Computed values

When orthorhombic VScSb [Pnma] is calculated with r2SCAN meta-GGA, the electronic density of states N(EF) with SO coupling is 0.50 per eV per atom.
When hexagonal HfY [P-6m2] is calculated with r2SCAN meta-GGA, the electronic density of states N(EF) with SO coupling is 1.30 per eV per atom and the E_coh with spin-orbit coupling is 4.85 eV atom⁻¹.